Calculated properties

ordered Si0.5Ge0.25Sn0.25 in P3m1, biaxially strained by -3% in the (10-10) plane
functional: PET-OMat-S (machine-learned potential)
mean atomic volume: 23.7 A^3/atom

ordered TlCd0.5Zn0.5F3 in P4/mmm, pressurized to 8 GPa
functional: r2SCAN
mean atomic volume: 14.3 A^3/atom

AuSbSe2 in R-3m
functional: LAK
mean atomic volume: 25.1 A^3/atom

ordered Cs0.8K0.2H in R-3m
functional: LDA
mean atomic volume: 27.9 A^3/atom